First-principles data

DFT-PBEsol predicts that VWCN in Pmn21 (remark: doubtful) has an electron-phonon coupling constant λ of 0.097 and an electrons' mean free path at 300 K of 24.57 nm. DFT-r2SCAN gives Zr6CuIn in Pm-3 an electron-phonon coupling constant λ of 0.595 and an electrons' mean free path at 300 K of 3.788 nm. DFT-r2SCAN gives Al2CuCo in Fm-3m an electron-phonon coupling constant λ of 0.353 and an electrons' mean free path at 300 K of 10.81 nm. DFT-r2SCAN predicts that PdAs2 in Pnnm has an electron-phonon coupling constant λ of 0.202 and an electrons' mean free path at 300 K of 17.98 nm. DFT-r2SCAN gives CuPt2 in C2/c an electron-phonon coupling constant λ of 0.461 and an electrons' mean free path at 300 K of 5.051 nm. DFT-r2SCAN gives AuPtTi6 in Pm-3 an electron-phonon coupling constant λ of 0.429 and an electrons' mean free path at 300 K of 2.836 nm. DFT-r2SCAN predicts that AlCu4Ti in F-43m has an electron-phonon coupling constant λ of 0.432 and an electrons' mean free path at 300 K of 3.249 nm. DFT-PBEsol predicts that orthorhombic nickel monosilicide in Pnma (+2.25% strain along the [010] axis, no transverse cell relaxation) has an electron-phonon coupling constant λ of 0.195 and an electrons' mean free path at 300 K of 15.97 nm. DFT-r2SCAN predicts that ordered Hf0.25Zr0.25Ti0.5N in Pmm2 has an electron-phonon coupling constant λ of 0.401 and an electrons' mean free path at 300 K of 7.545 nm. DFT-PBEsol gives ZrNi4In in F-43m an electron-phonon coupling constant λ of 0.448 and an electrons' mean free path at 300 K of 3.822 nm. DFT-PBEsol gives WNbC2 in Amm2 (on the lattice of WMoC2) an electron-phonon coupling constant λ of 0.590 and an electrons' mean free path at 300 K of 4.272 nm. DFT-r2SCAN gives scandium monogermanide in Pnma an electron-phonon coupling constant λ of 0.243 and an electrons' mean free path at 300 K of 8.787 nm. DFT-r2SCAN predicts that A15 CoV3 has an electron-phonon coupling constant λ of 0.258 and an electrons' mean free path at 300 K of 6.564 nm. DFT-r2SCAN predicts that SnCuAuZr in Pmmm has an electron-phonon coupling constant λ of 0.475 and an electrons' mean free path at 300 K of 5.557 nm. DFT-r2SCAN gives Mo3Ta5 in Cmmm an electron-phonon coupling constant λ of 0.494 and an electrons' mean free path at 300 K of 7.333 nm. DFT-r2SCAN predicts that face-centered cubic palladium has an electron-phonon coupling constant λ of 0.394 and an electrons' mean free path at 300 K of 7.693 nm. DFT-PBEsol predicts that AlPt7 in Fm-3m (in the unit cell of Ir7Al) has an electron-phonon coupling constant λ of 0.343 and an electrons' mean free path at 300 K of 6.749 nm. DFT-PBEsol predicts that LiAu in P213 has an electron-phonon coupling constant λ of 0.351 and an electrons' mean free path at 300 K of 9.909 nm. DFT-r2SCAN predicts that NbTa2Mo3 in Amm2 has an electron-phonon coupling constant λ of 0.337 and an electrons' mean free path at 300 K of 11.61 nm. DFT-PBEsol predicts that ZnIr2Y3 in P4/mmm (remark: doubtful) has an electron-phonon coupling constant λ of 0.297. DFT-r2SCAN predicts that CuAu7 in Fm-3m has an electron-phonon coupling constant λ of 0.262 and an electrons' mean free path at 300 K of 22.27 nm. DFT-r2SCAN predicts that Ga2InZnSr in Imm2 has an electron-phonon coupling constant λ of 0.346 and an electrons' mean free path at 300 K of 13.13 nm. DFT-PBEsol gives YLaCd4 in F-43m (in the unit cell of Mg4LaY) an electron-phonon coupling constant λ of 0.729 and an electrons' mean free path at 300 K of 2.849 nm. DFT-PBEsol gives PtPdLa2 in Amm2 (in the unit cell of La2PdCu) an electron-phonon coupling constant λ of 0.393 and an electrons' mean free path at 300 K of 6.727 nm.